Computed values

| compound | system | functional | remark | result |
|---|---|---|---|---|
| amorphous B45Al32P23 oxide | - | r2SCAN+rVV10 | a learned potential made the glass | harmonic heat capacity (100 K) 0.287 J/(g K); harmonic heat capacity (150 K) 0.442 J/(g K); harmonic heat capacity (200 K) 0.578 J/(g K); harmonic heat capacity (250 K) 0.696 J/(g K); harmonic heat capacity (300 K) 0.796 J/(g K); harmonic heat capacity (400 K) 0.953 J/(g K) |
| a-LaAlO3 | point defect Co_Al, mean of the individual site values | HSE06 hybrid DFT | this method failed its lab check; a learned potential made the glass | effective correlation energy U (charge 0) 1.40 eV; effective correlation energy U (charge -1) 2.45 eV |
| amorphous indium-arsenic-tellurium-selenium (14 at.% In, 5 at.% As, 9 at.% Te and 72 at.% Se) | - | r2SCAN+rVV10 | a learned potential made the glass; this method failed its lab check; its conductivities tend to be low | Allen-Feldman thermal conductivity at 300 K 0.156 W/(m K); thermal diffusivity at 300 K 0.116 mm²/s |
| amorphous Si77B18H5 at 2.435 g/cm³ | - | r2SCAN+rVV10 | a learned potential made the glass | harmonic heat capacity (500 K) 0.928 J/(g K); harmonic heat capacity (600 K) 0.960 J/(g K) |
| amorphous Fe82B14Si4 | - | r2SCAN meta-GGA | a learned potential made the glass | harmonic heat capacity (500 K) 0.489 J/(g K); harmonic heat capacity (600 K) 0.496 J/(g K) |
| a-Si26.4Al9.3O59.1N5.1 | - | r2SCAN with HSE06's shift | a learned potential made the glass | calculated Tauc gap 6.132 eV; refractive index at 633 nm 1.532 |
| amorphous B52Al48 oxide | - | r2SCAN+rVV10 | a learned potential made the glass | density 2.496 g/cm³; Young's modulus 87.173 GPa; mean coordination of the cations 3.792; mean bond length 1.627 Å; formation energy -2.832 eV/atom |
| amorphous Fe68B25Sc7 | - | r2SCAN meta-GGA | a learned potential made the glass | harmonic heat capacity (500 K) 0.532 J/(g K); harmonic heat capacity (600 K) 0.543 J/(g K) |
| a-Zr-Al-O (cation ratio Zr:Al = 63:37) | - | r2SCAN+rVV10 | a learned potential made the glass | harmonic heat capacity (500 K) 0.636 J/(g K); harmonic heat capacity (600 K) 0.661 J/(g K) |
| amorphous germanium-arsenic-tellurium-selenium (13 at.% Ge, 42 at.% As, 25 at.% Te and 20 at.% Se) | - | r2SCAN+rVV10 | a learned potential made the glass; this method failed its lab check; its conductivities tend to be low | Allen-Feldman thermal conductivity at 300 K 0.144 W/(m K); thermal diffusivity at 300 K 0.109 mm²/s |
| amorphous antimony-selenium (46 at.% Sb and 54 at.% Se) | - | r2SCAN+rVV10 | a learned potential made the glass; this method failed its lab check; its conductivities tend to be low | Allen-Feldman thermal conductivity (100 K) 0.160 W/(m K); Allen-Feldman thermal conductivity (150 K) 0.171 W/(m K); Allen-Feldman thermal conductivity (200 K) 0.175 W/(m K); Allen-Feldman thermal conductivity (250 K) 0.178 W/(m K); Allen-Feldman thermal conductivity (400 K) 0.180 W/(m K); Allen-Feldman thermal conductivity (500 K) 0.181 W/(m K) |
| a-Al24.3Si14.2O54.7N6.8 | - | r2SCAN+rVV10 | a learned potential made the glass | density 2.92 g/cm³ |